DFT results

RPBE on rescaled r2SCAN geometries run on molybdenum (Mo) [Im-3m], W on one Mo site paired with F displaced from the center of a second, vacant Mo site, supercell of 108 sites, pair distance 3.80 Å, ideal sites 4.46 Å apart, 2 shared host neighbours, F with 5 neighbouring Mo (remark: the same calculation in r2SCAN missed its lab check on indium's pairs in Cu and Ag; may include binding to the vacancy beside F) finished: pair binding energy (positive when binding is favorable) = -0.008 eV
r2SCAN on r2SCAN+rVV10 geometries run on OH-terminated m-HfO2(-111) (terminal OH: 2.3 nm⁻², bridging OH: 2.3 nm⁻²), surface O atom (bonded to 2 Hf, and to Ti of the adsorbate; 0.5 Å below the adsorbate-free surface's top heavy atom) beside intact adsorbed TiI4, θ = 0.76 nm⁻² (remark: a bond of the surface opens) finished: O Bader charge (ground state) = -1.15 e, atoms-in-molecules (AIM) charge on O with the core vacancy present and its charge counted = -0.75 e
optB86b-vdW run on bilayer of H-WSTe (S-W-Te from the bottom) in AbA BaB stacking, sites labeled bottom to top, uppercase for anions and lowercase for cations (remark: not checked against measurements; rough, as the gap is nearly or fully closed; sensitive to the choice of valence shells) finished: distance from the top atomic plane of the lower layer to the bottom atomic plane of the upper layer = 3.232 Å
r2SCAN+rVV10 run on (101)-oriented alpha-cristobalite SiO2 with 4.9 Q3 Si-OH surface sites per nm², band of the umbrella of CH3 bonded to Al (2 modes per cell) at the reacting site after the step O-SiMe3* + AlMe3 → O-AlMe2* + SiMe4 (earlier: SiMe3(NMe2) binds at O-H and loses NMe2 as HNMe2), 1.6 nm² surface cell (remark: such values missed their lab check in r2SCAN+rVV10; the product may have lower forms) finished: intensity-weighted band center in the harmonic approximation = 1210 1/cm, harmonic frequency with H replaced by D = 953 1/cm